First-principles data

Q: What does BLYP give for LaPtAlO6 in P312 (-3% biaxial strain in the (10-10) plane)?
A: The density of states within about 0.2 eV of the Fermi level is 0.892 states/eV per atom, the energy relative to the unstrained cell is 14.57 meV/atom and the mean in-plane stress, positive in tension is -5.693 GPa.

Task: estimate the r2SCAN meta-GGA result for NiPtTa6 in Pm-3.
Answer: density of states within about 0.2 eV of the Fermi level 0.955 states/eV per atom

Q: What does BEEF-vdW give for CSc6Sn2 in P-3m1 (remark: doubtful: the average over energy may be far from the value at the Fermi level itself, and can even change the other way)?
A: The density of states within about 0.2 eV of the Fermi level is 1.299 states/eV per atom.

Q: What does r2SCAN meta-GGA give for GdFeGe2 in Cmcm (remark: doubtful: it relaxed to a cell whose proportions differ from the given one's by over 8%)?
A: The density of states within about 0.2 eV of the Fermi level is 0.471 states/eV per atom, the spin polarisation near the Fermi level is -27.53 % and the largest spin moment on one atom is 7.119 μB.

Task: estimate the r2SCAN meta-GGA result for GaPu in I4/mmm (remark: doubtful: it relaxed to a cell whose proportions differ from the given one's by over 8%).
Answer: density of states within about 0.2 eV of the Fermi level 1.481 states/eV per atom, spin polarisation near the Fermi level 77.37 % and largest spin moment on one atom 5.368 μB

Task: estimate the r2SCAN+SOC result for Zr2CoNiSi2 in C2/m (-1.5% uniaxial strain along [100]).
Answer: density of states within about 0.2 eV of the Fermi level 0.517 states/eV per atom

Task: estimate the DFT-LDA result for CoGaRuV in F-43m (same cell size and shape as RuFeCoGa).
Answer: density of states within about 0.2 eV of the Fermi level 1.063 states/eV per atom, mean Fermi velocity 1.769 10⁵ m/s, spin polarisation near the Fermi level 51.65 % and largest spin moment on one atom 0.497 μB

Q: What does r2SCAN+SOC give for SrAg4Zn in P-6m2 (remark: doubtful)?
A: The density of states within about 0.2 eV of the Fermi level is 0.424 states/eV per atom.

Task: estimate the DFT-LDA result for GaInPSb in P3m1.
Answer: density of states within about 0.2 eV of the Fermi level 0.154 states/eV per atom and mean Fermi velocity 3.300 10⁵ m/s

Task: estimate the GGA-PBEsol result for Lu3O in R-3c (on the lattice of Y3O).
Answer: density of states within about 0.2 eV of the Fermi level 1.002 states/eV per atom

Q: What does r2SCAN-L give for AuW2 in C2/m?
A: The density of states within about 0.2 eV of the Fermi level is 0.702 states/eV per atom.

Task: estimate the r2SCAN meta-GGA result for C2SiSn in Pmm2.
Answer: density of states within about 0.2 eV of the Fermi level 0.296 states/eV per atom and mean Fermi velocity 6.405 10⁵ m/s

Task: estimate the HSE06 hybrid DFT result for Au2CuIn4 in R-3m (same cell size and shape as Au2CuSn4).
Answer: density of states within about 0.2 eV of the Fermi level 0.351 states/eV per atom

Q: What does DFT-LDA give for NbNi6V in P-6m2?
A: The density of states within about 0.2 eV of the Fermi level is 0.755 states/eV per atom.

Task: estimate the MS1 result for Co3Pt2PdNi2 in Pmmm.
Answer: density of states within about 0.2 eV of the Fermi level 0.671 states/eV per atom, spin polarisation near the Fermi level -45.21 % and largest spin moment on one atom 2.083 μB

Task: estimate the LAK result for B2CoCr2 in Immm.
Answer: density of states within about 0.2 eV of the Fermi level 0.690 states/eV per atom